HSE06 hybrid DFT predicts that a C atom occupying an O lattice site complexed with a Sc atom occupying a Hf lattice site in polar orthorhombic HfO2 [Pca21, No. 29] (lowest-energy configuration for each charge state) (remark: not checked against measurements) has a transition level above valence band (+3/+2) of 2.85 eV, a pressure coefficient of the transition level's height above the valence band (+3/+2) of -24 meV/GPa and a pressure coefficient of the transition level's depth below the conduction band (+3/+2) of 33 meV/GPa.